Simulation summary

Calculations on Cu2ZnO2 (space group C222) with HSE yield a calculated Eg of 1.3 eV.
Calculations on Ti2O3(OH)2·2H2O (space group C2/m) with HSE yield a calculated Eg of 4.4 eV.
Calculations on CsReO4 (space group Pnma) with DD-r2SCANH with spin-orbit coupling yield a calculated Eg of 8.2 eV.
With DD-r2SCANH with spin-orbit coupling, we obtain for SrMg2Sb2 (space group P-3m1) a calculated Eg of 1.6 eV.
Calculations on Cs2KAs (space group P6_3/mmc) with HSE yield a calculated Eg of 0.7 eV.
Calculations on NaSc(SO4)2 (space group R3) with r2SCAN+rVV10 yield a calculated Eg of 5.3 eV.
Calculations on LiAg3Br4 (space group Pm-3m) with HSE yield a calculated Eg of 2.1 eV.
Calculations on Rb2CuVS4 (space group Fddd) with HSE yield a calculated Eg of 2.3 eV.
With r2SCAN+rVV10, we obtain for Pb2SnIF5 (space group Cm) a calculated Eg of 2.9 eV.
Calculations on phosphorus oxynitride (space group Pna2_1) with HSE yield a calculated Eg of 6.7 eV.
Calculations on PbSiTe3 (space group Cmc2_1) with r2SCAN+rVV10 yield a calculated Eg of 0.7 eV.
Calculations on RbK3Nb3SbO12 (space group Cm) with HSE yield a calculated Eg of 3.6 eV.
With DD-r2SCANH with spin-orbit coupling, we obtain for GaBO2Te (space group C2) a calculated Eg of 2.7 eV.
When CuAl0.5Ga0.5Se2 (alloy) is measured, the band gap is 2.21 eV (single crystal, 10 K, from A exciton series, wavelength-modulated reflectivity). With HSE, we obtain for Cu2GaAlSe4 (space group I-4) a calculated Eg of 1.8 eV.
With HSE, we obtain for cadmium pyroniobate (space group Fd-3m) a calculated Eg of 3.5 eV.
With HSE, we obtain for Sr3MoO6 (space group R-3) a calculated Eg of 3.7 eV.